Calculated properties

TiSi (Cmmm), (010) surface, 8.2 Å film
functional: DFT-r2SCAN
remark: doubtful: it includes the strain energy of another functional's geometry
γ<sub>surf</sub>: 1.17 J/m2

trigonal hafnium tungsten nitride HfW<sub>5</sub>N<sub>6</sub> (#162), (10-10) surface, 13.0 Å thin film
functional: DFT-PBE
average nearest-neighbor distance: 2.142 angstrom
film thickness (nucleus to nucleus): 11.38 angstrom
shortest interatomic contact: 2.041 angstrom

FeI2 (P-3m1), Ag substituting for Fe, 25% Ag
functional: rev-vdW-DF2
DOS within ~0.4 eV of E<sub>F</sub>: 1.042 states/eV per atom
spin polarization near the Fermi level: -55.60 %
total spin moment per cell: 12.85 Bohr magnetons
max. atomic spin moment m<sub>s</sub>: 3.436 Bohr magnetons

Fe3Ni (Fm-3m), neutral Ni vacancy, 32-atom cell, Fe-rich
functional: DFT-PBEsol
defect formation enthalpy ΔH<sub>f</sub>: 2.10 eV

monoclinic indium aluminum nitride In<sub>3</sub>AlN<sub>4</sub> (#8), oxygen substituting for nitrogen (site 3 of 4), substitution level 1/16
functional: optB88-vdW
remark: doubtful: it includes the strain energy of another functional's geometry
ΔE<sub>sub</sub>: -2.09 eV

monoclinic GeSiO<sub>4</sub> (#9), (010) surface, 4.4 Å thin film
functional: HSE06@PBE
conduction band minimum below the vacuum level: 3.62 eV

Ge4Si (C2/m), (100) surface, 11.5 Å film, hydrogen-capped
functional: DFT-PBEsol
γ (relative to bulk and molecular H<sub>2</sub>): 0.428 J/m2

orthorhombic magnesium cadmium mercury telluride MgCdHgTe<sub>3</sub> (#44)
functional: DFT-PBE
mean atomic volume: 35.4 Å³ per atom

tetragonal tin silicide Sn<sub>3</sub>Si (#115)
functional: GFN1-xTB (tight binding)
mean atomic volume: 30.6 Å³ per atom

BAs (P63/mmc), sheet, 3 layers
functional: vdW-DF-cx
valence band maximum below the vacuum level: 5.08 eV

orthorhombic SnSe (#62), two-dimensional (2D) nanosheet, 2 ML
functional: rev-vdW-DF2
average nearest-neighbor distance: 2.744 angstrom
thickness d from the bottommost to the topmost atom: 8.729 angstrom
average interlayer distance d: 5.815 angstrom

rutile SnO2 (P42/mnm), N substituting for O, 1 in 32
functional: DFT (LDA)
total spin moment per cell: 1 Bohr magnetons
max. atomic spin moment m<sub>s</sub>: 0.750 Bohr magnetons

trigonal Al<sub>5</sub>GaP<sub>3</sub>As<sub>3</sub> (#156), neutral aluminum vacancy defect (site 2 of 5), 48-atom supercell, elemental reference states
functional: DFT-r2SCAN
defect formation enthalpy ΔH<sub>f</sub>: 5.11 eV

ZrSnSe4 (P-3m1), In substituting for Sn, 1 in 4
functional: DFT (LDA)
remark: doubtful: the moment doesn't fit the electron count, so bands are partly filled on this k-mesh
total spin moment per cell: 0.705 Bohr magnetons
max. atomic spin moment m<sub>s</sub>: 0.106 Bohr magnetons

monoclinic Ti<sub>2</sub>BC (#11)
functional: DFT-r2SCAN
E<sub>form</sub>: -0.88 eV per atom

trigonal indium aluminum phosphide InAlP<sub>2</sub> (#156)
functional: HSE06@PBE
theoretical maximum gap around the Fermi energy: 2.337 eV
theoretical energy separation between the highest filled and lowest empty states: 2.337 eV
measured: Al0.5In0.5P (alloy, F-43m): smallest direct gap 2.61 eV (film, 6e+17 carriers per cm³, p-type cladding layer in laser structure, photoreflectance)

Pd2Ni3 (Immm), (001) surface, 6.6 Å film
functional: PET-OMat-S (machine-learned potential)
γ<sub>surf</sub>: 1.59 J/m2

trigonal yttrium aluminum nitride YAl<sub>2</sub>N<sub>3</sub> (#164)
functional: BLYP
remark: doubtful: it includes the strain energy of another functional's geometry
E<sub>form</sub>: -1.18 eV per atom

spinel MnLu<sub>2</sub>S<sub>4</sub>, neutral lutetium vacancy defect, 28-atom supercell, elemental reference states
functional: PET-OMat-S (machine-learned potential)
defect formation enthalpy ΔH<sub>f</sub>: 7.88 eV

trigonal PbTaPCl (#156), two-dimensional (2D) nanosheet, 2 ML
functional: rSCAN
remark: doubtful
workfunction: 3.93 eV

monoclinic AlB<sub>2</sub>N<sub>3</sub> (#9), (010) surface, 8.0 Å thin film
functional: DFT-PBEsol
valence band maximum below the vacuum level: 5.36 eV

trigonal SnGe<sub>5</sub>Si<sub>2</sub> (#156), phosphorus substituting for tin, substitution level 1/4
functional: DFT-PBE
DOS within ~0.4 eV of E<sub>F</sub>: 0.134 states/eV per atom

Ti2NbN3 (Immm), (010) surface, 6.5 Å film
functional: DFT-PBEsol
remark: doubtful: it includes the strain energy of another functional's geometry
γ<sub>surf</sub>: 1.56 J/m2

monoclinic lithium platinum palladium boride Li<sub>4</sub>Pt<sub>3</sub>Pd<sub>3</sub>B<sub>2</sub> (#4), neutral boron vacancy defect (site 1 of 2), 24-site supercell
functional: DFT (LDA)
DOS within ~0.4 eV of E<sub>F</sub>: 0.310 states/eV per atom